Computed values

compound; space group; system; method; result
orthorhombic TaAu2 intermetallic; Immm, #71; -; RPA@r2SCAN; formation energy -0.05 eV/atom
rhombohedral CaFeO6Sb2; R3, #146; in the unit cell of CaFeBi2O6; DFT-PBEsol; magnetization M 0.40 μB per atom